{"compound": "H-decorated C_O defect in the near-interface region of a-Al₂O₃ on bixbyite In₂O₃(001)", "system": "2.5 Å into the bixbyite In2O3 from interface 1", "method": "HISS", "remark": "one site in one model; a metastable level in HSE06; the passivant doesn't stay bonded at the defect; includes a wider rearrangement of the stack; its depth differs with its charge; the same calculation in HSE06 missed its lab check", "E(+4/+3) − E_V in bixbyite In₂O₃ [eV]": 1.43}